- thermal ALD of Ru on Ru(0001) from Ru(Me-amd)2(CO)2, then (CH3)2NNH2, doses: 10 Pa for 2 s then 100 Pa for 10 s, with 5 s purges, Me-amd: N,N'-dimethylacetamidinate: a mean-field microkinetic model on r2SCAN+rVV10//rev-vdW-DF2 (worse than guessing on published processes) (remark: this model missed its lab check; the model has no sink for the precursor's carbon, so any that stays limits growth; no growth of Ru, with solid C favoured; that may be false, as this functional puts deposition too far uphill) net number of Ru atoms deposited per unit area per cycle at 100 °C 0.00 atoms/nm², net number of Ru atoms deposited per unit area per cycle at 300 °C 0.015 atoms/nm²